Simulation summary

At the r²SCAN level, the (101) monoclinic Si$_{13}$As$_{9}$ surface (#10) shows an E$_{surf}$ of 0.23 J/m2.
According to r²SCAN, orthorhombic Zr$_{3}$Si$_{4}$Se (#59) has a calculated band gap E$_{g}$ of 0.00 eV.